Computed values

* tetragonal Bi2GaO4Cl (space group P4mm): a learned potential, on a structure that the potential relaxed and DFT didn't volume of the MLFF-optimized structure without DFT optimization 21.96 Å3/atom, E_f (MLIP energy and geometry, not DFT-relaxed) -1.335 eV atom⁻¹, ΔE_MLIP vs. competing phases (MLIP-relaxed, not DFT-relaxed) 247 meV per atom